First-principles data

- a-InGaZnO4 (low density, 5.24 g/cc), Zn atom (bonded to 4 O; 2.50 Å from the defect) at an O vacancy holding two H (charge +2; as one H on metal and a hydroxyl; the missing O was bonded to 2 Ga and 1 Zn; nearest metals Ga at 1.7 Å, Ga at 1.9 Å, In at 4.0 Å, Ga at 4.0 Å and Zn at 4.2 Å): r2SCAN (remark: such values missed their lab check; a learned potential made the glass) quadrupole coupling C_Q of ⁶⁷Zn 15.5 MHz, field-gradient asymmetry η 0.32